Formula & Case & Method & Remark & 0 K thermochemical limit for the reaction [eV] \\
\hline
dissociative electron capture by gaseous AsBr₃ to give AsBr₂⁻ and atomic bromine & - & CCSD(T)//ωB97X-D3(BJ) & not checked against measurements; a ground state's spin is unsure & 0.53 \\
reaction CHI₂(g) + e⁻ → CHI(g) + I⁻(g) & - & r2SCAN-D4//ωB97X-D3(BJ) & not checked against measurements; a ground state's spin is unsure & -0.26 \\
gas-phase dissociative electron attachment e⁻ + MgCl(NHtBu) → Mg(NHtBu) + Cl⁻ & - & r2SCAN-D4//ωB97X-D3(BJ) & not checked against measurements & 1.25 \\
gas-phase dissociative attachment (e + GaH₂(PH₃) → PH₃ + GaH₂⁻) & - & r2SCAN-D4//ωB97X-D3(BJ) & not checked against measurements & -0.51 \\
F-atom loss on electron ionization of gaseous TaF₅(C₂H₄) (products: TaF₄(C₂H₄)⁺ + F + 2 e⁻) & - & PBE0-D3(BJ)//ωB97X-D3(BJ) & not checked against measurements & 12.80 \\
gas-phase dissociative electron attachment e⁻ + SiF3(OiPr) → SiF2(OiPr) + F⁻ & - & r2SCAN-D4//ωB97X-D3(BJ) & not checked against measurements & 3.58 \\
gas-phase reaction e + TiCl₃I → TiCl₂I + Cl⁺ + 2e & - & CCSD(T)//ωB97X-D3(BJ) & not checked against measurements; some of this molecule's thresholds have a large triples correction & 16.90 \\
gas-phase ion-pair formation e⁻ + YCl3(NCMe) → YCl3⁻ + MeCN⁺ + e⁻ & NCMe: acetonitrile & B2GP-PLYP-D3(BJ)//ωB97X-D3(BJ) & not checked against measurements & 11.96 \\
gas-phase dissociative ionization e⁻ + NiCp(allyl) → NiCp⁺ + allyl + 2 e⁻ & - & r2SCAN-D4//ωB97X-D3(BJ) & not checked against measurements; the double hybrid and the other functionals disagree & 10.11 \\
neutral pyridine loss from gaseous Ru(CO)₃(py) upon electron attachment to give Ru(CO)₃⁻ & py: pyridine & PBE0-D3(BJ)//ωB97X-D3(BJ) & not checked against measurements & -0.19 \\
reaction CFClI(g) + e⁻ → CFCl(g) + I⁻(g) & - & B2GP-PLYP-D3(BJ)//ωB97X-D3(BJ) & not checked against measurements & -1.60 \\
the gas-phase ion-pair formation e⁻ + GaH3(NHMe2) → GaH3⁻ + HNMe2⁺ + e⁻ & - & B2GP-PLYP-D3(BJ)//ωB97X-D3(BJ) & not checked against measurements & 9.04 \\
neutral loss of C₂H₄ on electron ionization of gaseous Rh(C₂H₄)(CO) (products: Rh(CO)⁺ + C₂H₄ + 2 e⁻) & - & ωB97M-V//ωB97X-D3(BJ) & not checked against measurements & 8.90 \\
the gas-phase dissociative electron attachment e⁻ + InMe3(CO) → InMe3⁻ + CO & - & r2SCAN-D4//ωB97X-D3(BJ) & not checked against measurements & -0.15 \\
gas-phase dissociative ionization e⁻ + ZrF2(NMe2) → ZrF2 + NMe2⁺ + 2 e⁻ & - & PBE0-D3(BJ)//ωB97X-D3(BJ) & not checked against measurements; a ground state's spin is unsure; the ion is taken intact, though it has a lower isomer & 12.72 \\
gas-phase dissociative ionization e⁻ + AlH2(nBu) → AlH2 + nBu⁺ (rearranged) + 2 e⁻ & - & B2GP-PLYP-D3(BJ)//ωB97X-D3(BJ) & not checked against measurements & 10.29 \\
polar dissociation of an isolated CH₂FBr molecule to CH₂Br⁺ and F⁻ by electron impact & - & B2GP-PLYP-D3(BJ)//ωB97X-D3(BJ) & not checked against measurements & 9.81 \\
the gas-phase ion-pair formation e⁻ + SiHCl2I → SiHClI⁺ + Cl⁻ + e⁻ & - & B2GP-PLYP-D3(BJ)//ωB97X-D3(BJ) & not checked against measurements & 8.53 \\
gas-phase dissociative ionization e⁻ + ZrCp(OH)2 → ZrCp(OH)⁺ + OH + 2 e⁻ & - & ωB97M-V//ωB97X-D3(BJ) & not checked against measurements & 11.15 \\
Cl-atom loss on electron ionization of gaseous MoClBr (products: MoBr⁺ + Cl + 2 e⁻) & - & PBE0-D3(BJ)//ωB97X-D3(BJ) & not checked against measurements & 11.95 \\
gas-phase dissociative electron attachment e⁻ + WCl5(NHMe2) → WCl4(NHMe2) + Cl⁻ & - & ωB97M-V//ωB97X-D3(BJ) & not checked against measurements & -1.00 \\
gas-phase dissociative electron attachment e⁻ + SnCl3(NHMe) → SnCl3 + NHMe⁻ & - & PBE0-D3(BJ)//ωB97X-D3(BJ) & not checked against measurements & 2.30 \\
gas-phase reaction e + SiClBr → SiBr + Cl⁺ + 2e & - & CCSD(T)//ωB97X-D3(BJ) & not checked against measurements & 17.24 \\
electron-impact ion-pair formation from gas-phase Ag(CO) giving CO⁺ + Ag⁻ & - & B2GP-PLYP-D3(BJ)//ωB97X-D3(BJ) & not checked against measurements & 12.94 \\